Calculated properties

[r²SCAN+SOC] orthorhombic Pt₄AgTiCu₄ (Pmmm, #47), -4.5% biaxial strain in the (100) plane: volume = 14 Å³/atom
[DFT (PBEsol)] tetragonal V₂CuPd₅ (I4/mmm, #139): volume = 14 Å³/atom
[SCAN] tetragonal IrPt₄ (I4/m, #87), +2% uniaxial strain along [110]: volume = 15 Å³/atom
[SevenNet-l3i5 (machine-learned potential)] tetragonal Pb₂CuZnO₄ (P4/mmm, #123): volume = 16 Å³/atom